1. Ta5CN4 (P-6m2), (10-13) surface: r2SCAN meta-GGA specific surface energy 3.03 J/m2
2. Mo2N3 (#8), H_i: r2SCAN meta-GGA (remark: in a cell of 10 atoms) binding energy for single-H insertion 0.32 eV, excess volume of the cell with one added H atom over the pristine cell 4.6 Å^3
3. Li2Ca2MgSn2Te6 (#166), H_i: r2SCAN+rVV10, against HSE06's band edges donor CTL below the CB minimum 1.09 eV, energy of the defect's acceptor level (E_VBM = 0) 0.18 eV, distance of the deepest charge transition level from the closer band edge 0.18 eV, formation energy of interstitial H⁺ with the Fermi level at the valence band maximum 1.67 eV
4. Al3AsS3 (#7): r2SCAN+rVV10 magnetic moment per atom 0.00 Bohr magnetons per atom
5. Rb2PuO4 (I4/mmm): r2SCAN meta-GGA ΔHf -2.46 eV/atom
6. LaTaO4 (100) (#4): r2SCAN meta-GGA specific surface energy 0.82 J/m2
7. Rb4CaBiI3 (#129): r2SCAN+rVV10 magnetic moment per atom 0.00 Bohr magnetons per atom
8. Np2Te3 (#166): r2SCAN+rVV10 volume per atom 36.8 Å^3/atom